{"compound": "SrRhGa6", "space_group": "P4/mmm", "system": "neutral Rh vacancy, 32-atom cell, from the pure elements", "method": "PET-MAD-S 1.6 (machine-learned potential)", "E_f [eV]": 2.33}
{"compound": "monoclinic Mo2Ti3WC6", "space_group": "C2/m, No. 12", "system": "neutral Ti vacancy (V_Ti) (site 2 of 2), 36-atom cell, chemical potentials of the pure elements", "method": "r²SCAN", "E_f [eV]": 5.33}